crystal & space group & system & theory & remark & result \\
\hline
hydroxylated wurtzite ZnO(0001) (5.6 bridging OH/nm²) & - & band of the bend of OH bonded to Zn (one mode per cell) at the reacting site after the step O-H* + HfCl4 → O-HfCl3* + HCl, supercell cross-section 1.1 nm² & r2SCAN+rVV10 & such values missed their lab check in r2SCAN+rVV10; the slab has an unscreened polarization field; the product may have lower forms & wave number (harmonic) 724 cm⁻¹; harmonic wavenumber after deuteration (H → D) 546 cm⁻¹ \\
Sb2 Te3 & - & Te primary knock-on atom (PKA), tetradymite structure, PKA bonded to 6 Sb, 140-atom supercell at 0 K, r2SCAN+rVV10 lattice constants, recoil direction [-0.35 1 -0.65 0.03], 36° off the nearest bond direction, impact parameter 0.9 Å to the Te atom 4.2 Å ahead & r2SCAN molecular dynamics & - & maximum PKA displacement at a recoil energy of 6.91 eV 1.75 Å; maximum PKA displacement at a recoil energy of 9.95 eV 2.14 Å; maximum PKA displacement at a recoil energy of 10.9 eV 2.24 Å; maximum PKA displacement at a recoil energy of 11.9 eV 2.32 Å \\
V_O defect in the interface region of a-ZrO$_{2}$ on a-SiO$_{2}$ & - & site in the amorphous SiO$_{2}$ film, 2.7 Å off interface 2, CN = 2 (Si) & hybrid DFT (HSE06) & one site in one model; not converged with the cell's size; this method missed its lab check; includes rebonding & ΔQ (+2/0) 25.6 amu^½ Å \\
C1 Mo1 & No. 187 & Au on the C site & PBEsol on r2SCAN geometries & not checked against measurements & solution energy of Au relative to bulk Au and diamond 8.52 eV \\
InAs:N (F-43m, N_N = 5.6×10²⁰ cm⁻³, 3.12% of As sites) & - & periodic doping, neutral charge state, lattice vectors held at pristine r2SCAN+rVV10 values, SOC off & HSE06 on r2SCAN geometries & not checked against measurements & number of free charge carriers in the host bands per impurity atom 0.00; calculated band gap E$_{g}$ of the undoped host 0.385 eV; calculated energy gap between the highest occupied and lowest unoccupied bands of the doped cell on the k-point mesh 0.110 eV \\
wurtzite AlN & No. 186 & Sc on the Al site next to Be on the Al site, charge +1, spin 1, about C1 symmetry, nucleus: Al with 4 N at 1.87 to 1.89 Å, 1.89 Å from the atom with the most spin & hybrid DFT (HSE06) & the isotropic part lacks core polarization & smallest-magnitude principal component of A(²⁷Al) -12.6 MHz; principal ²⁷Al hyperfine coupling of second-largest magnitude -14.1 MHz; aluminum-27 A-tensor principal value with the largest magnitude -14.3 MHz \\
rock-salt MgO & - & Ti on the Mg site next to Li on the Mg site, lowest-energy configuration for each charge state & DFT (r2SCAN) & the supercell may bias an open shell's anisotropy; not checked against measurements & lowest eigenvalue of the elastic dipole tensor in charge state -1, with the Fermi level at the VBM (positive for lattice expansion) 2.9 eV; middle of the three eigenvalues of the elastic dipole P, charge state q = -1, Fermi level pinned at the VBM, P > 0 for expansion 3.3 eV; elastic dipole tensor, max. principal value (q = -1, E$_{F}$ at VBM, > 0 for expansion) 5.4 eV \\
wurtzite-phase Al$_{0.67}$Sc$_{0.33}$N (0001) layer between two grounded Ru (0001) contacts & - & 8 cation planes thick, ordered alloy with zigzag chains of the rarer cation, hcp Ru strained to fit the film, abrupt single-domain model, with 1 N added for each outermost cation at its top interface, at the top electrode & r2SCAN+rVV10 & this method missed its lab check; includes any change in the interface's bonding & ferroelectric modulation of the electron barrier height (polarisation away from minus towards the electrode) 0.51 eV; effective screening length λ$_{eff}$ 0.022 Å \\
gaseous Cr(CO)4(OH2) & - & name: aquatetracarbonylchromium & binary-encounter-Bethe (BEB) theory on Hartree-Fock orbitals with an ωB97M-V threshold & not checked against measurements; its ionization threshold is unsure & total ionisation cross section σ$_{ion}$ for 8 eV electrons 0.190 Å²; total ionisation cross section σ$_{ion}$ for 10 eV electrons 0.778 Å²; total ionisation cross section σ$_{ion}$ for 12 eV electrons 1.40 Å²; total ionisation cross section σ$_{ion}$ for 15 eV electrons 2.17 Å²; total ionisation cross section σ$_{ion}$ for 20 eV electrons 4.45 Å²; total ionisation cross section σ$_{ion}$ for 30 eV electrons 9.49 Å² \\
amorphous 2:1:3 indium-gallium-zinc oxide & - & O atom (bonded to 1 In and 2 Ga; 3.41 Å from the defect) at an O vacancy holding one H (charge -1; as H on metal; the missing O was bonded to 2 In and 1 Ga; nearest metals In at 1.9 Å, Ga at 1.9 Å, In at 2.4 Å, Zn at 2.6 Å and Zn at 3.3 Å) & DFT (r2SCAN) & not checked against measurements; a learned potential made the glass; it may ionize in a larger cell; metals trap two of the electrons, and in HSE06 such forms are almost never as stable as charge +1; without the cell's charged background, about 0.2 eV higher per unit of positive charge; with the core hole its sign may differ & initial-state O 1s core-level binding energy shift relative to the O average in the defect-free film 0.06 eV; O 1s binding energy shift without final-state effects, relative to the same atom in the absence of the defect -0.01 eV \\
cubic Y$_{2}$O$_{3}$ & - & Ag diffusing interstitially, path: the lowest for long-range travel, charge +1 & DFT (r2SCAN) & a rival form or path lies close; not checked against measurements & migration volume (positive if pressure raises the barrier) 1.6 Å^3; rate of change of the diffusion barrier with equibiaxial tensile strain in the (001) plane, lowest value over orientations -54 meV/%; biaxial strain sensitivity of the activation energy for migration, (001) plane, tension positive, signed maximum over orientations 22 meV/%; min. dE_m/dε over orientations (uniaxial stress ∥ [110], tensile ε > 0) -73 meV/%; largest (most positive) strain coefficient of the migration energy among orientations, under uniaxial tension along [110] 53 meV/% \\
ZrSi2 & Cmcm & randomly placed Si atoms on Zr sites, 11.8 per 100 lattice sites, or 35% of the Zr sites, atoms at rest, averaged over directions & r2SCAN + Kubo-Greenwood on PBEsol geometries & the lattice partly rebuilt itself on relaxing; not fully relaxed & electrical resistivity in the T → 0 limit 156 μΩ cm; residual resistivity per unit defect concentration 13 μΩ cm per % of sites \\
V_As–N complex near the Al$_{2}$O$_{3}$/cation-terminated In$_{0.5}$Ga$_{0.5}$As(001) interface & - & 2.0 Å into the In$_{0.5}$Ga$_{0.5}$As from interface 1, its upper cation-terminated (001) face against Al$_{2}$O$_{3}$ & hybrid DFT (HSE06) & one site in one model; shallow levels aren't counted & equilibrium defect charge state across the full band gap of In$_{0.5}$Ga$_{0.5}$As 0.00 e \\
HfB2 & P6/mmm & Ag migration by the vacancy mechanism, on Hf's site, paired with a vacancy of Hf & RPBE on r2SCAN geometries & the same calculation in r2SCAN missed its lab check; may not be converged with the cell's size & activation energy of diffusion at a fixed vacancy concentration 4.91 eV \\
N dangling bond back-bonded to two Si with F added, near the interface of Si$_{3}$N$_{4}$ with the polar faces of GaN & - & a-Si$_{3}$N$_{4}$/GaN(0001) Ga-face, interface 1, 5.4 Å into the a-Si$_{3}$N$_{4}$ & hybrid DFT (HSE06) & one site in one model; a lower structure may be missing; the passivant doesn't stay bonded at the defect; the defect moves or rebonds away from this site; this method missed its lab check & defect transition level (-1/-2) above E$_{V}$ of GaN 2.65 eV \\
Co & P63/mmc & S migration by the interstitial mechanism, ferromagnetic & RPBE & not checked against measurements & classical (001) in-plane migration barrier (no ZPE) 0.50 eV; migration energy E$_{m}$ within the (001) plane including zero-point energy 0.48 eV \\
Al1 Ni1 & No. 221 & tensile loading in the [210] direction, uniaxial stress state & DFT (r2SCAN) & - & length of the most stretched Ni–Ni bond at 12.5% tensile strain 3.281 Å; length of the most stretched Ni–Ni bond at 15% tensile strain 3.364 Å; length of the most stretched Ni–Ni bond at 17.5% tensile strain 3.446 Å; length of the most stretched Ni–Ni bond at 20% tensile strain 3.528 Å; length of the most stretched Ni–Ni bond at 22.5% tensile strain 3.600 Å; length of the most stretched Ni–Ni bond at 25% tensile strain 3.671 Å \\
SiC & F-43m & S on C's site at the C core of the 90° Shockley partial, Burgers vector 1/6⟨112⟩, line along ⟨110⟩, glide plane (111), core structure: glide set, with the double-period reconstruction, one defect per 12.3 Å of line & DFT (r2SCAN) & - & shortest bond length of S at the dislocation core in the +2 charge state 2.20 Å; Löwdin atomic charge of S at the dislocation core (defect charge state +2) -0.02 e; distance of the lowest-energy site from the dislocation core centre, charge state +2 2.5 Å; excess Voronoi cell volume in the defect-free core at its preferred segregation site (charge state +2) 7.3 % \\
amorphous In-Ga-Zn oxide (In:Ga:Zn = 1:3:2) & - & O atom (bonded to 2 Ga and 2 Zn; 3.80 Å from the defect) at an O vacancy with one H 2.5 Å away (charge -1; as H on metal; the missing O was bonded to 2 In, 1 Ga and 1 Zn; the metals nearest to the vacant site are In at 1.8 Å, In at 1.9 Å, Ga at 2.3 Å, Zn at 2.5 Å and Zn at 3.7 Å) & HSE06 on r2SCAN geometries & such values missed their lab check; a learned potential made the glass; metals trap two of the electrons, and in HSE06 such forms are almost never as stable as charge +1; the sign means little, as η is near 1 & ¹⁷O C_Q -3.00 MHz \\
Ir1 Si1 & No. 62 & Li diffusing by the vacancy mechanism, Si sublattice, paired with V_Si, lattice parameters b < a < c & DFT (r2SCAN) & not checked against measurements; activation energies built on it missed their lab check & migration energy along [010] 0.83 eV; upper bound on the barrier to 3D long-range migration, E$_{m}$ 1.64 eV; highest saddle-point energy for solute jumps, relative to the most stable solute–vacancy pair 0.17 eV \\
the aqueous cleavage of the Si-O bond of SiF-O at a corner of the prism Si6O9, on the edge between its two triangles, whose other corners bear H (a cluster model of SiO2) by F⁻ & - & 3 further explicit waters, etchant at 1 mol/L, associative path & ωB97M-V/C-PCM//B3LYP-D4 & this method missed its lab check & Gibbs free energy of the reactant complex relative to the separated reactants at 25 °C 33.1 kJ/mol; activation free energy from the separated reactants to the first transition state (Si–F bond formation) at 25 °C 43.0 kJ/mol; G$_{rel}$ of the 1st intermediate (adduct, T = 25 °C, referenced to separated reactants) -2.4 kJ/mol; free energy of the second transition state (formation of the Si–O bond) relative to the isolated reactants at 25 °C 8.0 kJ/mol; free energy of intermediate 2 (an adduct) with respect to the isolated reactants at 25 °C 2.2 kJ/mol; free energy of TS3 with respect to the isolated reactants at 25 °C for Si–O bond cleavage with 3 hydrogen transfers 49.9 kJ/mol \\
BP:C (F-43m, N_C = 6.7×10²⁰ cm⁻³, 1.56% of B sites) & - & periodic dopants in the neutral charge state, lattice vectors of the r2SCAN-relaxed undoped host, spin-orbit effects omitted & TASK on r2SCAN geometries & the same calculation in HSE06 missed its lab check; the mass is rough, as the band is strongly mixed & m*$_{e}$,opt 0.352 m_0; unscreened plasma frequency 1.62 eV \\
ZnSe (F-43m) with Cu on 6.25% of the Zn sites (1.4×10²¹ cm⁻³) & - & periodic array of neutral dopants, at the undoped r2SCAN lattice, no spin-orbit coupling & DFT (r2SCAN) & the same calculation in HSE06 missed its lab check; the band is ill-defined at some k-points & energy upshift ΔE of the fundamental absorption edge 0.138 eV \\
B2 Ti1 & No. 191 & Os dissolved, rich limits from the elemental reference phases or the onset of spontaneous vacancy formation, neglecting secondary compound phases & PBEsol on r2SCAN geometries & the same calculation in r2SCAN missed its lab check; may not be converged with the cell's size; this route is in doubt & equilibrium activation energy Q for diffusion via Ti vacancies in the Ti-rich limit, measured from its lowest-energy site 10.85 eV; activation energy for Ti-vacancy-mediated diffusion at equilibrium under B-rich conditions, referenced to the most stable site 7.47 eV \\
the reaction Ti(NH3)CpCl* → Ti(NH3)(Cp)* + Cl* on N/Ti-terminated TiN(100) & - & - & optB88-vdW//rev-vdW-DF2 & the same calculation in rev-vdW-DF2 missed its lab check; the top lies below the separated reactants or products & activation barrier relative to the adsorbed reactant 0.71 eV \\
the reaction CH3OH* → CH2OH* + H* on Ru(0001) precovered with 1.9 (Cp) per nm² & - & 1.59 nm² cell & harmonic transition-state theory on RPBE//rev-vdW-DF2 & - & log10 of the backward rate constant in site⁻¹ s⁻¹ at 300 °C and unit coverages 6.1 \\
the reaction (CH3)3CNH2* → (CH3)3CNH* + H* on Mo(110) precovered with 1.1 PhMe per nm² & - & 1.75 nm² cell & RPBE//rev-vdW-DF2 & the clean surface's cell may differ in width & TS energy shift, covered minus clean surface, gas-referenced 0.17 eV \\
first transition state (TS1) in the aqueous reaction of H2O with Ge(OH)$_{3}$-OGe(OH)$_{3}$ (GeO$_{2}$ model cluster, Ge-O bond cleavage) & - & 2 further explicit waters, in pure water, associative path; at this point: Ge-O forms & B3LYP-D4/C-PCM & - & interatomic distance r(Ge-O) for the bond to the departing group 1.763 Å; modulus of the imaginary frequency ω$_{i}$ 43 cm⁻¹; length of the forming Ge–O bond 2.597 Å; angle between the incoming and leaving groups at the reaction center 79 ° \\
zinc-blende GaSb & F-43m & O on Sb's site, charge +1, atom: Ga with 1 O at 2.02 Å and 3 Sb at 2.67 to 2.75 Å, 2.0 Å from the defect & DFT (r2SCAN) & - & Ga Bader charge q (ground state) 0.66 e; change in Ga Bader charge relative to the perfect crystal 0.35 e \\
diamond(100)-(2×1), with one H on each dimer atom, after replacing 7.9 H per nm² by Cl & - & removal of one surface atom as CCl2(g), 1.01 nm^2 surface supercell & HSE06//r2SCAN+rVV10 & not checked against measurements; an upper bound & removal energy of the most easily removed site found, with surface species providing any ligands 9.38 eV \\
homogeneous gas reaction Si(CH$_{3}$)$_{4}$ + O → Si(CH$_{2}$)(CH$_{3}$)$_{3}$ + OH (abstraction by O) & - & - & PBE0-D3(BJ)//ωB97X-D3(BJ) & the same calculation in ωB97M-V missed its lab check on activation energies & activation enthalpy at 298 K relative to the separated reactants on the triplet surface -2.1 kJ/mol \\
monoclinic Ga$_{2}$O$_{3}$ & - & Ti on the Ga site next to Ca on the Ga site, q = +1, S = 1/2, 6-fold and 6-fold coordinated Ga sites with mean O–Ga distances of 2.00 and 2.00 Å, approximate C1 symmetry & DD-PBE0 on HSE06 geometries & - & sum of Ca atomic spin populations 0.00 electrons; sum of Ga atomic spin populations -0.01 electrons; sum of O atomic spin populations 1.02 electrons; sum of Ti atomic spin populations 0.00 electrons \\